Calculations on an inhibitor layer of p-toluidine (bound by toluidine → C7H8N* + ½ H2) on bare TiN(100) (1.78 nm² cell) with optB88-vdW//r²SCAN+rVV10 (remark: r2SCAN+rVV10 missed its lab check on layers' densities and losses) yield a θ_sat, until sites run out or further molecules gain over 0.8 eV less than the first of 5.6 molecules per nm².

Calculations on H2 adsorbed on a full inhibitor layer of pyridine (bound by pyridine → C5H4N* + ½ H2; 4.2 per nm²) on pristine Pt(111) (1.67 nm² surface unit cell) with r²SCAN+rVV10 yield a closest-contact distance r_min from adsorbate H to surface H of 2.43 Å and a Q_Bader(adsorbate) of 0.00 e.

Calculations on bis(ethylcyclopentadienyl)ruthenium adsorbed on a full inhibitor layer of (dimethylamino)dimethyl(3,3,3-trifluoropropyl)silane (bound by SiMe2(C2H4CF3)(NMe2) + H* → SiC5H10F3* + C2H7N; 2.1 per nm²) on a-SiO2 with an OH site density of 4.1 sites/nm² (1.45 nm² surface unit cell) with rev-vdW-DF2//r²SCAN+rVV10 (remark: not checked against measurements; one patch of a glass that a learned potential made; the slab has a lower form) yield an adsorption energy for molecular (undissociated) adsorption, negative if favourable of -0.68 eV.

Calculations on H2 adsorbed on a full inhibitor layer of 2,2,6,6-tetramethyl-3,5-heptanedione (enol) (bound by Hthd → C11H19O2* + ½ H2; 1.9 per nm²) on bare Ru(0001) (1.57 nm² cell) with transition-state theory on optB88-vdW//r²SCAN+rVV10 (remark: r2SCAN+rVV10 missed its lab check on layers' densities and losses) yield a k_B T² d ln k_des/dT for molecular desorption at 250 °C of 0.34 eV, a common logarithm of k_des in s⁻¹ for the molecularly adsorbed species leaving intact at 150 °C of 11.1, a common logarithm of k_des in s⁻¹ for the molecularly adsorbed species leaving intact at 250 °C of 11.9, a common logarithm of k_des in s⁻¹ for the molecularly adsorbed species leaving intact at 350 °C of 12.4 and a common logarithm of k_des in s⁻¹ for the molecularly adsorbed species leaving intact at 450 °C of 12.8.

Calculations on the reaction [C4H9S]* + Si(NCO)4 → NCO* + [C4H9S]Si(NCO)3 at a full inhibitor layer of butanethiol (bound by BuSH → C4H9S* + ½ H2; 6.1 per nm²), less one molecule per cell, on pristine Cu(111) (1.48 nm² surface unit cell) with optB88-vdW//r²SCAN+rVV10 (remark: not checked against measurements) yield a TS energy relative to separated reactants of 1.20 eV, an E_a from the adsorbed state of 2.15 eV, a ΔE_r for forming the adsorbed products from the non-interacting reactants of -0.10 eV and a reaction energy from the separated reactants to the separated products of 1.04 eV.

Calculations on the reaction N-H* + Ru(EtCp)2 → N-Ru(EtCp)* + EtCpH (Ru(EtCp)2 = bis(ethylcyclopentadienyl)ruthenium) at a full inhibitor layer of phenol (bound by phenol → C6H5O* + H*; 1.7 per nm²) on amorphous Si3N4 with 4.3 NH2 and 4.3 NH per nm² (1.16 nm² cell) with r²SCAN+rVV10 (remark: not checked against measurements; its edge-sharing tetrahedra may be unusually reactive; one patch of a glass that a learned potential made; the slab has a lower form) yield a TS energy relative to separated reactants of 1.70 eV, an E_a from the adsorbed state of 2.77 eV, a transition-state energy difference between the inhibited and uninhibited surfaces (inhibited − uninhibited, each at its best site) of 0.09 eV, a ΔE_r for forming the adsorbed products from the non-interacting reactants of 0.96 eV and a reaction energy from the separated reactants to the separated products of 1.91 eV.

With rev-vdW-DF2//r²SCAN+rVV10, we obtain for the reaction Zr(NMe2)4 → C8H23N4Zr* + H* (by C-H scission; Zr(NMe2)4 = tetrakis(dimethylamido)zirconium) at a full inhibitor layer of aniline (bound by aniline → C6H6N* + ½ H2; 2.7 per nm²), less one molecule per cell, on pristine W(110) (1.48 nm² surface unit cell) (remark: not checked against measurements) a TS energy relative to separated reactants of -0.22 eV, a transition-state energy difference between the inhibited and uninhibited surfaces (inhibited − uninhibited, each at its best site) of 2.99 eV and a ΔE_r for forming the adsorbed products from the non-interacting reactants of -1.37 eV.

Calculations on the reaction Mo(NMe2)3* + H2 → MoH(NMe2)2* + HNMe2 on amorphous HfO2 with 6.7 OH per nm², carrying the product of O-H* + Mo(NMe2)4 → O-Mo(NMe2)3* + HNMe2 (1.19 nm² cell, gas at 10 Pa) with transition-state theory on ωB97M-V//r²SCAN+rVV10 (remark: not checked against measurements; one patch of a glass that a learned potential made; the precursor's own reaction is doubtful) yield a log10 of net reaction events per site per second at 150 °C, disregarding competing reactions of -6.1, a log10 of net reaction events per site per second at 250 °C, disregarding competing reactions of -4.4, a log10 of net reaction events per site per second at 350 °C, disregarding competing reactions of -3.2 and a log10 of net reaction events per site per second at 450 °C, disregarding competing reactions of -2.4.

With transition-state theory on HSE06-D3(BJ)//r²SCAN+rVV10, we obtain for the reaction Mo(CO)6 → Mo(CO)5* + CO at a full inhibitor layer of trimethoxy(phenyl)silane (bound by SiPh(OMe)3 + H* → SiC8H11O2* + CH4O; 1.8 per nm²), less one molecule per cell, on a-Al2O3 with an OH site density of 7.2 sites/nm² (at a gas pressure of 10 Pa, in a 1.11 nm² simulation cell) (remark: not checked against measurements; one patch of a glass that a learned potential made; the slab has a lower form; with estimated vibrations) an Arrhenius activation energy of the reaction from the adsorbed state at 250 °C of 1.31 eV, a lg(k/s⁻¹) for the reaction starting from the adsorbed state, 250 °C of 0.5, a log10 of the back-reaction rate constant in s⁻¹ at 250 °C of 7.0 and a log10 of the reactive sticking probability at 250 °C of -9.0.

Calculations on the reaction Ta(NMe2)5 → Ta(NMe2)4* + NMe2* (Ta(NMe2)5 = pentakis(dimethylamido)tantalum) at a full inhibitor layer of aniline (bound by aniline → C6H6N* + ½ H2; 3.9 per nm²), less one molecule per cell, on bare cubic TaN(100), distorted (at a gas pressure of 10 Pa, in a 1.54 nm² simulation cell) with transition-state theory on rev-vdW-DF2//r²SCAN+rVV10 (remark: not checked against measurements; a product has no bond to the surface, and might desorb; from a constrained structure, not a true saddle; its electronic state is in doubt; the ideal slab's distortion is peculiar to this cell; with estimated vibrations) yield a log10 of the back-reaction rate constant in s⁻¹ at 250 °C of -3.4.

Calculations on the reaction Ru(tmm)(CO)3 → Ru(tmm)(CO)2* + CO (Ru(tmm)(CO)3 = tricarbonyl(trimethylenemethane)ruthenium) at a full inhibitor layer of (dimethylamino)trimethylsilane (bound by SiMe3(NMe2) + H* → SiC3H9* + C2H7N; 2.3 per nm²), less one molecule per cell, on rutile SnO2(110) terminated by 4.7 terminal and 4.7 bridging OH groups per nm² (at a gas pressure of 10 Pa, in a 1.29 nm² simulation cell) with transition-state theory on r²SCAN+rVV10 (remark: not checked against measurements; an unconfirmed saddle; sensitive to the slab's thickness; with estimated vibrations) yield a log10 of net reaction events per site per second at 150 °C, disregarding competing reactions of -13.1, a log10 of net reaction events per site per second at 250 °C, disregarding competing reactions of -10.5 and a log10 of net reaction events per site per second at 350 °C, disregarding competing reactions of -8.8.

Calculations on H2O adsorbed on a full inhibitor layer of butanethiol (bound by BuSH + OH* → C4H9S* + H2O; 4.1 per nm²) on Mo native oxide, modeled as a-MoO3 with 4.1 OH/nm² (1.46 nm² surface unit cell) with transition-state theory on optB88-vdW//r²SCAN+rVV10 (remark: r2SCAN+rVV10 missed its lab check on layers' densities and losses; one patch of a glass that a learned potential made) yield a k_B T² d ln k_des/dT for molecular desorption at 250 °C of 0.34 eV, a common logarithm of k_des in s⁻¹ for the molecularly adsorbed species leaving intact at 150 °C of 11.7, a common logarithm of k_des in s⁻¹ for the molecularly adsorbed species leaving intact at 250 °C of 12.5 and a common logarithm of k_des in s⁻¹ for the molecularly adsorbed species leaving intact at 350 °C of 13.0.

Calculations on the reaction Ta(NtBu)(NMe2)3 → C10H26N4Ta* + H* (by C-H scission; Ta(NtBu)(NMe2)3 = (tert-butylimido)tris(dimethylamido)tantalum) at a full inhibitor layer of butanethiol (bound by BuSH → C4H9S* + ½ H2; 5.9 per nm²), less one molecule per cell, on pristine Mo(110) (at a gas pressure of 10 Pa, in a 1.54 nm² simulation cell) with transition-state theory on optB88-vdW//r²SCAN+rVV10 (remark: not checked against measurements; from a constrained structure, not a true saddle; its electronic state is in doubt; with estimated vibrations) yield an Arrhenius activation energy of the reaction from the adsorbed state at 250 °C of 3.67 eV and a lg(k/s⁻¹) for the reaction starting from the adsorbed state, 250 °C of -25.7.

With transition-state theory on r²SCAN+rVV10, we obtain for the reaction O-H* + Hf(NMe2)4 → O-Hf(NMe2)3* + HNMe2 (with further changes of bonds; Hf(NMe2)4 = tetrakis(dimethylamido)hafnium) on GaN(0001) with three OH and one H2O per four surface Ga atoms (at a gas pressure of 10 Pa, in a 1.05 nm² simulation cell) (remark: this method missed its lab check on sticking probabilities; a lower path may exist; a lower, reacted state exists; other bonds change too; the polar slab has an unscreened field; the slab has a lower form) a log10 of net reaction events per site per second at 150 °C, disregarding competing reactions of 3.3, a log10 of net reaction events per site per second at 250 °C, disregarding competing reactions of 1.5, a log10 of net reaction events per site per second at 350 °C, disregarding competing reactions of 0.3 and a log10 of net reaction events per site per second at 450 °C, disregarding competing reactions of -0.6.

With transition-state theory on rev-vdW-DF2//r²SCAN+rVV10, we obtain for the reaction CoCp(CO)2 → Co(C5H5)(CO)* + CO* (CoCp(CO)2 = dicarbonyl(cyclopentadienyl)cobalt) at a full inhibitor layer of (dimethylamino)trimethylsilane (bound by SiMe3(NMe2) → SiC5H14N* + ½ H2; 2.0 per nm²), less one molecule per cell, on pristine Co(0001) (at a gas pressure of 10 Pa, in a 1.47 nm² simulation cell) (remark: not checked against measurements; with estimated vibrations) an Arrhenius activation energy of the reaction from the adsorbed state at 250 °C of 0.23 eV, a lg(k/s⁻¹) for the reaction starting from the adsorbed state, 250 °C of 10.9, a log10 of the back-reaction rate constant in s⁻¹ at 250 °C of 8.6 and a lg(r_f / s⁻¹) per site, reverse reaction excluded, T = 250 °C of 4.2.

With transition-state theory on optB88-vdW//r²SCAN+rVV10, we obtain for bis(ethylbenzene)molybdenum adsorbed on wurtzite CoO(0001) with 5.7 bridging OH per nm² (a model of native cobalt oxide) (1.40 nm² surface unit cell) (remark: not checked against measurements; this method nearly closes the oxide's gap) a k_B T² d ln k_des/dT for molecular desorption at 250 °C of 1.12 eV, a common logarithm of k_des in s⁻¹ for the molecularly adsorbed species leaving intact at 150 °C of 5.0, a common logarithm of k_des in s⁻¹ for the molecularly adsorbed species leaving intact at 250 °C of 7.5, a common logarithm of k_des in s⁻¹ for the molecularly adsorbed species leaving intact at 350 °C of 9.3 and a common logarithm of k_des in s⁻¹ for the molecularly adsorbed species leaving intact at 450 °C of 10.5.

With transition-state theory on optB88-vdW//r²SCAN+rVV10, we obtain for the reaction SiCl4 → SiCl3* + Cl* (opening one of the surface's Si-Ge bonds) on Cl-covered Si0.5Ge0.5(100)-(2×1) in which both atoms of every dimer carry one Cl each (at a gas pressure of 10 Pa, in a 1.22 nm² simulation cell) (remark: r2SCAN+rVV10 missed its lab check on sticking probabilities; one random arrangement of the alloy; the product can fall back, so it assumes a further step that takes 1 s) a log10 of net reaction events per site per second at 150 °C, disregarding competing reactions of -29.1, a log10 of net reaction events per site per second at 250 °C, disregarding competing reactions of -24.3, a log10 of net reaction events per site per second at 350 °C, disregarding competing reactions of -22.4 and a log10 of net reaction events per site per second at 450 °C, disregarding competing reactions of -21.1.